Hf0.5Zr0.5O2:La,Cl (antipolar Pbca, La = 6.25% of cations, Cl = 3.12% of anions), relaxed lattice parameters and positions (zero stress), one Hf15Zr15La2O62Cl2 SQS, no configurational averaging
functional: r²SCAN+rVV10
Bader charge of La (average): 2.16 e
Bader charge of Hf (average): 2.72 e
Bader charge of Zr (average): 2.68 e
Bader charge of O (average): -1.35 e
Bader charge of Cl (average): -0.70 e

La-substituted Pbca ZrO2 (antipolar orthorhombic), La/(all cations) = 6.25%, compensating O vacancy site fraction = 1.56%, in-plane lattice fixed to the polar phase's (001) plane at +2% biaxial strain, most stable orientation of this phase, one Zr30La2O63 special quasirandom structure
functional: r²SCAN+rVV10
Bader charge of La (average): 2.14 e
Bader charge of Zr (average): 2.68 e
Bader charge of O (average): -1.35 e

antipolar orthorhombic (Pbca) Hf0.5Zr0.5O2 with La on 6.25% of the cation sites and P on 6.25% of the cation sites, stress-free, one quasi-random Hf14Zr14La2P2O64 cell
functional: r²SCAN+rVV10
Bader charge of La (average): 2.17 e
Bader charge of Hf (average): 2.73 e
Bader charge of Zr (average): 2.68 e
Bader charge of P (average): 3.86 e
Bader charge of O (average): -1.37 e